Simulation summary

At the ωB97M-V//ωB97X-D3(BJ) level, the reactant complex of the gas-phase oxygen transfer Co(CO)3 + N2O → CoO(CO)3 + N2 (in the doublet electronic state) (remark: not checked against measurements; spin-contaminated) shows an enthalpy change from the free reactants at 298 K of -17.4 kJ mol⁻¹.

According to RPBE//rev-vdW-DF2, the reaction Ru(EtCp)* → Ru(cyclo[C(CHCH3)CHCHCHCH])* + H* on Ru(10-11) has an activation barrier relative to the adsorbed reactant of 0.82 eV.

At the HSE06 ΔSCF on r²SCAN+rVV10 geometries level, a surface O atom (bonded to H, Ga and In; 0.3 Å below the surface's top heavy atom; one of 2 alike) of amorphous InGaZnO4 with a surface OH density of 6.9 nm⁻² (remark: its lab check passed, but had no case like this; one small patch, and a learned potential made the glass; the surface is metastable, as it has a lower form) shows an O 1s binding energy (referenced to the vacuum level, calibrated to one measured line) of 537.22 eV and an E_B(O 1s) − E_B(substrate O 1s) of 2.68 eV.

According to r²SCAN on HSE06 geometries, a substitutional Ru impurity at the Hf site (Ru_Hf) in monoclinic HfO2 [P2_1/c, #14] (charge -3, spin 1/2, about C1 symmetry, nucleus: Ru with 4 O at 2.02 to 2.13 Å and 1 Hf at 2.67 Å, part of the defect and with the most spin) (remark: transition-metal guests' couplings missed their lab check; this charge is never the stable one; the orbital term is left out, and may be large) has an A_iso(¹⁰¹Ru) of -151 MHz and an axial component b of the ¹⁰¹Ru hyperfine tensor (A∥ = A_iso + 2b) of -20.9 MHz.